Computed values

Al2Cu3Ta [P4/mmm] was studied in r2SCAN, where its cell volume per atom equals 13.4 Å3/atom.

GaMo [Cmcm] was studied in HSE06, where its cell volume per atom equals 14.9 Å3/atom.

AlGaN2 [Pmmn] (-1% biaxial strain in the (100) plane) was studied in r2SCAN, where its strain energy per atom equals 3.840 meV atom⁻¹ and its mean in-plane stress (negative in compression) equals -6.708 GPa.

Within PBEsol, Hf2SiGe [Amm2] (remark: doubtful) is found to have a Fermi-surface average of v_F of 4.807 10⁵ m/s.